Nb$_{5}$Fe [Cmmm]
functional: HSE06
calculated band gap: 0.00 eV